Simulation summary

crystal  space group  method  remark  net magnetic moment [μB/atom]
Lu2NpSc2Pt5  Cmcm, #63  r2SCAN  -  0.00
Ca3CuO2F4  P4/mmm, #123  r2SCAN  -  0.00
Cs2AuBr4  Cmmm  r2SCAN+rVV10  -  0.00
AlSb2S4Br  C2/m, #12  r2SCAN+D4  -  0.00
NaMn2CrO6  P63/mcm  r2SCAN+U  the magnetic order is undecided  0.90
RbPdAuS2  C2/m, #12  r2SCAN+rVV10  -  0.00
CaTaF7  P21/m  HSE06  -  0.00
FeAlRh2O6  P-6m2, #187  PBE+U  -  0.00
VOF  Pnma, #62  r2SCAN  -  0.67
K3LiCu2As2  C2/m, #12  HSE06  -  0.00
Zn2SiS4  I-42m  PBE  -  0.00
Na4Al2Si4O13  I-42m, #121  r2SCAN  -  0.00